Computed values

crystal  space group  method  result  experiment
orthorhombic silver rhodium fluoride (Ag2RhF5)  Cmcm  r2SCAN + spin-orbit coupling  valence spin splitting 0.00 meV; valence spin splitting coefficient α 0.00 eV Å; conduction spin splitting 0.00 meV; conduction spin splitting coefficient α 0.00 eV Å  -
tetragonal Ag2LiPO4  I-4  DFT-HSE06  calculated least direct gap 3.43 eV; calculated band gap with spin-orbit coupling 2.75 eV  -
rhombohedral sodium cobalt gallium oxide (Na2CoGaO4)  R-3m  r2SCAN+U  electron mass (in the ab plane) 1.5 m_e  -
orthorhombic yttrium titanium germanide (YTiGe4)  Amm2  DFT-r2SCAN  interband ε2 (0.5 eV) 60; interband ε2 (0.75 eV) 46; interband ε2 (1 eV) 38; interband ε2 (1.25 eV) 29; interband ε2 (1.5 eV) 27; interband ε2 (2 eV) 21  -
triclinic C23H18Ag2N12  P1  r2SCAN+rVV10  electrons per atom (filled shells, Ag 4d) 9.8; band centre from the valence band top (filled shells, Ag 4d) -1.74 eV; electrons per atom (filled shells, C 2p) 2.6; band centre from the valence band top (filled shells, C 2p) -5.50 eV; electrons per atom (filled shells, N 2p) 3.5; band centre from the valence band top (filled shells, N 2p) -4.17 eV  -
VMnRuSi  F-43m  DFT-r2SCAN  absorption of a small sphere in water (400 to 700 nm) 6.4 μm²/μm³; absorption of a small sphere in water (700 to 1350 nm) 0.70 μm²/μm³  -
orthorhombic GeSbSe  Pnna  r2SCAN+rVV10  volume 30 Å³/atom  -
orthorhombic intermetallic Y3Cu6Sn5  Immm  DFT-r2SCAN  bulk modulus 94 GPa  -
Th2Ga2Te  R-3m  r2SCAN+rVV10  mean Bader basin volume (Th) 25.8 Å³; mean Bader basin volume (Ga) 20.5 Å³; mean Bader basin volume (Te) 36.8 Å³  -
K2Yb2BiAs  P4mm  r2SCAN+rVV10  nearest neighbours (Yb–As) 2.93 Å; nearest neighbours (Yb–Bi) 3.16 Å; nearest neighbours (K–Bi) 3.44 Å; nearest neighbours (K–As) 3.51 Å  -
C30H32N4O2S2  P-1  r2SCAN+rVV10  nearest neighbours (H–N) 1.03 Å; nearest neighbours (C–H) 1.08 Å; nearest neighbours (C–O) 1.33 Å; nearest neighbours (C–N) 1.34 Å; nearest neighbours (C–C) 1.35 Å; nearest neighbours (C–S) 1.68 Å  -
orthorhombic vanadium(IV) oxide  Pbca  r2SCAN+U shifted to the HSE06 gap  refractive index at long wavelengths 2.65; electronic permittivity 7.00; refractive index at 589 nm 3.14; birefringence at long wavelengths 0.330; birefringence at 589 nm 0.535; onset of direct absorption at 1 per μm 2.13 eV  VO2 (P21/c): refractive index 2.76 (at 3400 nm), electronic permittivity 9.7
orthorhombic lithium magnesium nitride  -  DFT-r2SCAN  elastic constant (C11) 207 GPa; elastic constant (C12) 87.5 GPa; elastic constant (C13) 18.3 GPa; elastic constant (C22) 209 GPa; elastic constant (C23) 27.1 GPa; elastic constant (C33) 254 GPa  -
K3Li2F7  P2/m  DFT-r2SCAN  nearest neighbours (Li–F) 1.83 Å; nearest neighbours (F–F) 1.96 Å; nearest neighbours (K–F) 2.62 Å  -
orthorhombic intermetallic MgRhPt2  Cmmm  DFT-r2SCAN  absorption of a small sphere in water (400 to 700 nm) 17 μm²/μm³; absorption of a small sphere in water (700 to 1350 nm) 2.8 μm²/μm³  -
tetragonal intermetallic BaPtAgBi2  P4/nmm  r2SCAN+rVV10  field gradient Vzz (Ba) 3.61 ×10²¹ V/m²; field gradient's asymmetry (Ba) 0.00; quadrupole coupling size (Ba) 20.6 MHz; highest NQR line (Ba) 10.3 MHz; field gradient Vzz (Ag) -1.53 ×10²¹ V/m²; field gradient's asymmetry (Ag) 0.00  -
tetragonal hafnium iron phosphide (HfFe4P2)  P42/mnm  DFT-r2SCAN  electrons per atom (filled shells, Hf 5d) 3.3; band centre from the Fermi level (filled shells, Hf 5d) -3.28 eV; electrons per atom (filled shells, Fe 3d) 6.8; band centre from the Fermi level (filled shells, Fe 3d) -2.72 eV; electrons per atom (filled shells, P 3p) 3.9; band centre from the Fermi level (filled shells, P 3p) -5.43 eV  -
monoclinic magnesium scandium nitride (MgSc5N6)  C2/m  DFT-r2SCAN  bulk modulus 198 GPa  -
PtAg2  P-3m1  DFT-r2SCAN  states at the Fermi level per eV per atom of its element (Pt 5d) 0.57; states at the Fermi level per eV per atom of its element (Ag 4d) 0.039  -
monoclinic intermetallic Ag5Au7  C2/m  DFT-r2SCAN  calculated band gap 0.0 eV  -
rhombohedral BaSiH6  R-3m  DFT-r2SCAN  hole mass (in the ab plane) 1.2 m_e; hole mass (along c) 0.72 m_e  -
BaZn2Ga6  P4/mmm  DFT-r2SCAN  mean Bader charge (Ba) 1.24 e; mean Bader charge (Zn) -0.13 e; mean Bader charge (Ga) -0.16 e  -
tetragonal intermetallic Ni6ZnAl  P4/mmm  DFT-r2SCAN  calculated band gap 0.0 eV  -
orthorhombic intermetallic HfAuZn2  Cmcm  DFT-r2SCAN  mean Bader charge (Hf) 1.51 e; mean Bader charge (Au) -1.29 e; mean Bader charge (Zn) -0.11 e  -